First-principles data

[transition-state theory on r²SCAN+rVV10] clean (111) facet of Cu, bis(ethylcyclopentadienyl)ruthenium adsorbed on a full inhibitor layer of 1-hexyne (bound by BuCCH → C6H9* + ½ H2; 6.1 per nm²), less one molecule per cell,, 1.48 nm² periodic slab model (remark: not checked against measurements; with estimated vibrations): Arrhenius parameter Ea of molecular desorption at 250 °C = 0.62 eV, log10 of the prefactor of molecular desorption in s⁻¹ at 250 °C = 18.2, lg(k_des/s⁻¹), molecular desorption, T = 150 °C = 10.8, lg(k_des/s⁻¹), molecular desorption, T = 250 °C = 12.2
[transition-state theory on HSE06-D3(BJ)//r²SCAN+rVV10] amorphous HfO2 with 6.7 OH per nm², HfCl4 adsorbed on a full inhibitor layer of pyrrole (bound by pyrrole + OH* → C4H4N* + H2O; 3.3 per nm²), 1.19 nm² cell (remark: not checked against measurements; one patch of a glass that a learned potential made; with estimated vibrations): Arrhenius parameter Ea of molecular desorption at 250 °C = 1.08 eV, lg(k_des/s⁻¹), molecular desorption, T = 150 °C = 5.4, lg(k_des/s⁻¹), molecular desorption, T = 250 °C = 7.8, lg(k_des/s⁻¹), molecular desorption, T = 350 °C = 9.5